{"compound": "Si(001)/SiO2/HfO2 structure with aluminum incorporated in the gate dielectric", "system": "Si dangling bond (backed by three Si) (charge -1; 0.3 Å into the Si from the Si/SiO2 interface at the channel's upper face; nearest its centre are Si at 0.0 Å, Si at 2.4 Å and Si at 2.4 Å) in a stack", "method": "PBEsol on HSE06 geometries", "remark": "atoms' shifts narrowly missed their lab check; one small model of the interface", "initial-state O 1s binding energy shift due to the defect, for a single atom 4.1 Å from the defect centre [eV]": -0.31, "initial-state Si 2p binding energy shift due to the defect, for a single atom 4.1 Å from the defect centre [eV]": -0.28}
{"compound": "monoclinic HfO2(001) on amorphous SiO2", "system": "O vacancy (charge 0; 1.5 Å into the monoclinic HfO2 from the interface; nearest its centre are Hf at 2.0 Å, Hf at 2.1 Å and Hf at 2.3 Å) in a stack", "method": "PBEsol on HSE06 geometries", "remark": "atoms' shifts narrowly missed their lab check; one small model of the interface", "defect-induced initial-state O 1s binding-energy shift averaged over 3 atoms 3.0 Å from the defect center [eV]": 0.04, "initial-state O 1s binding energy shift due to the defect, for a single atom 3.1 Å from the defect centre [eV]": 0.01, "initial-state O 1s binding energy shift due to the defect, for a single atom 3.2 Å from the defect centre [eV]": 0.03, "initial-state O 1s binding energy shift due to the defect, for a single atom 3.3 Å from the defect centre [eV]": -0.03, "defect-induced initial-state O 1s binding-energy shift averaged over 2 atoms 3.5 Å from the defect center [eV]": 0.03, "initial-state Hf 4f binding energy shift due to the defect, for a single atom 3.5 Å from the defect centre [eV]": 0.01}
{"compound": "non-crystalline Al2O3 layer over a non-crystalline SiO2 underlayer", "system": "interstitial H (charge -1; 5.4 Å into the amorphous Al2O3 from the interface; nearest its centre are H at 0.0 Å, Al at 1.6 Å and Al at 1.9 Å) in a stack", "method": "PBEsol on HSE06 geometries", "remark": "atoms' shifts narrowly missed their lab check; one small model of the interface; includes a wider rearrangement of the stack; atoms move off their sites", "initial-state O 1s binding energy shift due to the defect, for a single atom 2.8 Å from the defect centre [eV]": -0.36, "initial-state O 1s binding energy shift due to the defect, for a single atom 2.9 Å from the defect centre [eV]": -0.33, "defect-induced O 1s XPS binding energy shift in the initial-state approximation for the one atom of the lower-valued of 2 types located 3.0 Å from the center of the defect [eV]": -0.41, "defect-induced O 1s XPS binding energy shift in the initial-state approximation for the one atom of the higher-valued of 2 types located 3.0 Å from the center of the defect [eV]": -0.35, "initial-state Al 2p binding energy shift due to the defect, for a single atom 3.2 Å from the defect centre [eV]": -1.00, "defect-induced O 1s XPS binding energy shift in the initial-state approximation for the one atom of the lower-valued of 2 types located 3.2 Å from the center of the defect [eV]": -0.32}
{"compound": "SiO2/Si(110) (model 2)", "system": "Si dangling bond (backed by three Si, a centre of the Pb family) (charge -1; 0.9 Å into the Si from the interface; nearest its centre are Si at 0.0 Å, Si at 2.4 Å and Si at 2.4 Å) in a stack", "method": "PBEsol on HSE06 geometries", "remark": "atoms' shifts narrowly missed their lab check; one small model of the interface", "initial-state O 1s binding energy shift due to the defect, for a single atom 3.9 Å from the defect centre [eV]": -0.35, "initial-state Si 2p binding energy shift due to the defect, for a single atom 4.0 Å from the defect centre [eV]": -0.39, "initial-state Si 2p binding energy shift due to the defect, for a single atom 4.1 Å from the defect centre [eV]": -0.38}
{"compound": "monoclinic HfO2(010) between TiN(001) electrodes with 3.7 more O per nm²", "system": "interstitial O (2.0 Å into the monoclinic HfO2(010) from the electrode's outer plane; nearest its centre are O at 0.0 Å, Hf at 2.0 Å and Ti at 2.1 Å) in a stack", "method": "PBEsol on r2SCAN geometries", "remark": "atoms' shifts narrowly missed their lab check; one small model of the interface; includes a wider rearrangement of the stack", "defect-induced O 1s XPS binding energy shift in the initial-state approximation for the one atom of the lower-valued of 2 types located 2.6 Å from the center of the defect [eV]": 0.09, "defect-induced O 1s XPS binding energy shift in the initial-state approximation for the one atom of the higher-valued of 2 types located 2.6 Å from the center of the defect [eV]": 0.22, "initial-state N 1s binding energy shift due to the defect, for a single atom 2.8 Å from the defect centre [eV]": 0.04, "initial-state O 1s binding energy shift due to the defect, for a single atom 3.0 Å from the defect centre [eV]": 0.03, "initial-state O 1s binding energy shift due to the defect, for a single atom 3.2 Å from the defect centre [eV]": -0.05, "initial-state O 1s binding energy shift due to the defect, for a single atom 3.3 Å from the defect centre [eV]": 0.07}
{"compound": "SiO2 on 4H-SiC(0001) and (000-1) (model 4)", "system": "regular C-C bond with added H (charge +1; 0.2 Å into the 4H-SiC from the interface at the Si face (0001) of 4H-SiC; nearest its centre are C at 1.1 Å, H at 1.4 Å and C at 1.5 Å) in a stack", "method": "PBEsol on HSE06 geometries", "remark": "atoms' shifts narrowly missed their lab check; one small model of the interface; the passivant doesn't stay bonded at the defect", "initial-state O 1s binding energy shift due to the defect, for a single atom 2.7 Å from the defect centre [eV]": 0.66, "initial-state C 1s binding energy shift due to the defect, for a single atom 2.8 Å from the defect centre [eV]": 0.34, "initial-state Si 2p binding energy shift due to the defect, for a single atom 3.1 Å from the defect centre [eV]": 0.42, "initial-state O 1s binding energy shift due to the defect, for a single atom 3.1 Å from the defect centre [eV]": 1.35, "initial-state Si 2p binding energy shift due to the defect, for a single atom 3.6 Å from the defect centre [eV]": 0.80, "initial-state Si 2p binding energy shift due to the defect, for a single atom 3.8 Å from the defect centre [eV]": 1.27}
{"compound": "amorphous InGaZnO4 with an amorphous SiO2 overlayer (model #2)", "system": "O vacancy (charge +2; 0.4 Å into the amorphous SiO2 from the interface; nearest its centre are Si at 2.1 Å, In at 2.4 Å and O at 2.4 Å) in a stack", "method": "PBEsol on HSE06 geometries", "remark": "atoms' shifts narrowly missed their lab check; one small model of the interface; includes a wider rearrangement of the stack", "initial-state O 1s binding energy shift due to the defect, for a single atom 3.4 Å from the defect centre [eV]": -0.04, "initial-state O 1s binding energy shift due to the defect, for a single atom 3.6 Å from the defect centre [eV]": 0.76, "initial-state O 1s binding energy shift due to the defect, for a single atom 3.7 Å from the defect centre [eV]": 1.46, "initial-state Ga 2p binding energy shift due to the defect, for a single atom 3.7 Å from the defect centre [eV]": 0.44, "initial-state Zn 2p binding energy shift due to the defect, for a single atom 3.7 Å from the defect centre [eV]": 0.65, "initial-state In 3d binding energy shift due to the defect, for a single atom 4.8 Å from the defect centre [eV]": 0.21}
{"compound": "non-crystalline HfO2 layer over a non-crystalline Al2O3 underlayer", "system": "O vacancy (charge 0; 0.3 Å into the amorphous Al2O3 from the interface; nearest its centre are Al at 1.6 Å, Hf at 1.8 Å and Hf at 2.1 Å) in a stack", "method": "PBEsol on HSE06 geometries", "remark": "atoms' shifts narrowly missed their lab check; one small model of the interface", "defect-induced initial-state O 1s binding-energy shift averaged over 2 atoms 2.7 Å from the defect center [eV]": 0.04, "defect-induced O 1s XPS binding energy shift in the initial-state approximation for the one atom of the lower-valued of 2 types located 2.9 Å from the center of the defect [eV]": -0.10, "defect-induced O 1s XPS binding energy shift in the initial-state approximation for the one atom of the higher-valued of 2 types located 2.9 Å from the center of the defect [eV]": 0.11, "defect-induced initial-state O 1s binding-energy shift averaged over 2 atoms 3.2 Å from the defect center [eV]": -0.08, "initial-state Al 2p binding energy shift due to the defect, for a single atom 3.4 Å from the defect centre [eV]": 0.13, "initial-state O 1s binding energy shift due to the defect, for a single atom 3.4 Å from the defect centre [eV]": -0.12}